First-principles data

[r2SCAN] Rb2PbCuBr6 (space group Fm-3m): theoretical electronic band gap = 0.00 eV